1. substitutional Sc on one Si site 1.4 Å below the Si-terminated NiSi2(111) surface: rev-vdW-DF2 (remark: this method missed its lab check on pure metals) substitutional formation energy E_form (Sc supplied by solid scandium, Si removed to solid silicon) 0.01 eV, energy change on moving the impurity to this site from an equivalent site 4.6 Å below the surface 0.66 eV
2. H in place of one Si atom in the top plane of the Si-terminated C49-TiSi2(021) surface, axes a < c < b, H sits at the side of the vacancy, whose formation is included: RPBE on rescaled rev-vdW-DF2 geometries (remark: the same calculation in rev-vdW-DF2 missed its lab check on pure metals; the real surface would probably be partly covered by its own adatoms) ΔE_sub for H replacing Si, gas-phase ½ H2 and solid Si references 0.09 eV, energy change on moving the impurity to this site from an equivalent site 5.4 Å below the surface -1.40 eV
3. Br in place of one Mo atom 4.6 Å below the Si-terminated hexagonal MoSi2(10-11) surface, Br relaxes off the site: r2SCAN+rVV10 on rescaled rev-vdW-DF2 geometries (remark: the same calculation in rev-vdW-DF2 missed its lab check on pure metals; a host atom moved far off its site) substitution energy of Br for Mo (Br referenced to gas-phase HBr minus ½ H2, Mo to solid Mo) 6.51 eV
4. H_Sc in ScSi(010) (Sc-terminated, top-plane site), axes c < a < b, H sits at the side of the vacancy, whose formation is included: RPBE on rescaled rev-vdW-DF2 geometries (remark: the same calculation in rev-vdW-DF2 missed its lab check on pure metals) ΔE_sub for H replacing Sc, gas-phase ½ H2 and solid Sc references 1.98 eV, energy change on moving the impurity to this site from an equivalent site 4.8 Å below the surface -1.06 eV
5. Ag_Ti in a-TiB2, unweighted average over sites: RPBE on r2SCAN geometries (remark: not checked against measurements; a learned potential made the glass) formation energy of the substitutional atom, bulk Ag and Ti references 3.36 eV
6. Sb in place of one Mo atom in the top plane of the Mo(100) surface: RPBE on rescaled rev-vdW-DF2 geometries (remark: the same calculation in rev-vdW-DF2 missed its lab check on pure metals) ΔE_sub (Sb from SbH3(g) − 3/2 H2(g), Mo to Mo(s)) -2.95 eV, energy change on moving the impurity to this site from an equivalent site 4.6 Å below the surface -3.15 eV
7. single As_Ni substitutional defect in the first atomic layer of ferromagnetic Ni(100): r2SCAN+rVV10 on rescaled rev-vdW-DF2 geometries (remark: the same calculation in rev-vdW-DF2 missed its lab check on pure metals) ΔE for host + AsH3(g) → host with As replacing one Ni + 3/2 H2(g) + Ni(s, ferromagnetic) -2.51 eV, energy change on moving the impurity to this site from an equivalent site 5.2 Å below the surface -1.42 eV
8. Pt_Ta in a-Ta39Al14N47, unweighted average over sites: RPBE on r2SCAN geometries (remark: not checked against measurements; a learned potential made the glass) formation energy of the substitutional atom, bulk Pt and Ta references 1.25 eV